{"compound": "CuAu-ordered GaAlAs2", "space_group": "P-4m2", "system": "B on As's site, an ordered alloy", "method": "DFT (r2SCAN)", "distance from the B atom to its nearest neighbour, Al (charge -1) [Å]": 2.10, "displacement of the B atom from the lattice site (charge -1) [Å]": 0.04, "distance from the B atom to its nearest neighbour, Ga (charge -2) [Å]": 2.08, "displacement of the B atom from the lattice site (charge -2) [Å]": 0.01}
{"compound": "In3AlAs4", "space_group": "P-43m", "system": "B on As's site, an ordered alloy", "method": "DD-RSH-CAM", "distance from the B atom to its nearest neighbour, Al (charge 0) [Å]": 2.14, "displacement of the B atom from the lattice site (charge 0) [Å]": 0.19, "distance from the B atom to its nearest neighbour, Al (charge -1) [Å]": 2.12, "displacement of the B atom from the lattice site (charge -1) [Å]": 0.10, "distance from the B atom to its nearest neighbour, Al (charge -2) [Å]": 2.10, "displacement of the B atom from the lattice site (charge -2) [Å]": 0.04}